With DFT (r2SCAN), we obtain for a Ga atom (bonded to 6 O; 3.78 Å from the defect) at interstitial H (charge -1; as a hydroxyl; nearest metals Ga at 2.3 Å, Ga at 2.4 Å, Ga at 2.6 Å, Zn at 2.7 Å and Ga at 3.1 Å) in amorphous GaZnO_x (Ga/Zn = 5/1) (remark: such values missed their lab check; a learned potential made the glass; metals trap two of the electrons) a C_Q(⁷¹Ga) of -16.6 MHz and an asymmetry parameter of the nuclear quadrupole interaction of 0.77. Calculations on a Ga atom (bonded to 5 O at 1.90 to 2.04 Å) in amorphous InGaO_x (In/Ga = 1/5) (melt-quench model no. 7, without defects) with HSE06 on r2SCAN geometries (remark: such values missed their lab check; a learned potential made the glass) yield a C_Q(⁷¹Ga) of 22.9 MHz. With DFT (r2SCAN), we obtain for a Ga atom (bonded to 5 O at 1.87 to 2.22 Å) in amorphous In-Ga oxide (In:Ga = 1:2) (defect-free, quenched sample 3) (remark: such values missed their lab check; a learned potential made the glass) a C_Q(⁷¹Ga) of -18.0 MHz and an asymmetry parameter of the nuclear quadrupole interaction of 0.42. Calculations on a Ga atom (bonded to 4 O at 1.82 to 1.90 Å) in amorphous In-Ga-Zn oxide (In:Ga:Zn = 1:4:1) (defect-free, quenched sample 8) with HSE06 on r2SCAN geometries (remark: such values missed their lab check; a learned potential made the glass) yield a C_Q(⁷¹Ga) of -17.9 MHz. Calculations on a Ga atom (bonded to 5 O; 2.52 Å from the defect) at an O vacancy (charge +2; the missing O was bonded to 2 Ga and 1 Zn; nearest metals Zn at 2.4 Å, Ga at 2.5 Å, Ga at 2.8 Å, Ga at 2.9 Å and Zn at 3.3 Å) in amorphous GaZnO_x (Ga/Zn = 2/1) with HSE06 on r2SCAN geometries (remark: such values missed their lab check; a learned potential made the glass) yield a C_Q(⁷¹Ga) of 25.3 MHz.